Computed values

## ML α-In₂Se₃ (tetrahedral In down)/Pt(111) interface
r2SCAN+rVV10 with HSE06 band edges results
remark: this method failed a lab check: a barrier's change between two contacts, against spectra
electron barrier: 0.644 eV
hole barrier: 0.893 eV

## IrO₂(100)/CdF₂(110) Schottky contact
r2SCAN+rVV10 with HSE06 band edges results
remark: this method failed a lab check: a barrier's change between two metals on one substrate
electron barrier: 0.311 eV
hole barrier: 4.91 eV